Simulation summary

Q: What does r²SCAN give for MgTa2O6 (Pbcn)?
A: The elastic constant C44 is 92.1 GPa, the elastic constant C55 is 102 GPa and the elastic constant C66 is 80.7 GPa.

Q: What does r2SCAN+rVV10 give for triclinic (O2)BiF6 (No. 2)?
A: The elastic constant C11 is 37.6 GPa, the elastic constant C12 is 12.4 GPa, the elastic constant C13 is 11.3 GPa, the elastic constant C22 is 28.4 GPa, the elastic constant C23 is 13.5 GPa and the elastic constant C33 is 44.4 GPa.

Task: estimate the r²SCAN result for monoclinic RbAg3S2 (No. 12).
Answer: elastic constant C44 15.6 GPa, elastic constant C55 11.7 GPa, elastic constant C66 10.0 GPa, elastic constant C15 -1.7 GPa, elastic constant C25 3.9 GPa and elastic constant C35 2.9 GPa

Task: estimate the r2SCAN+rVV10 result for monoclinic CsNbSBr4 (No. 5).
Answer: elastic constant C46 -0.5 GPa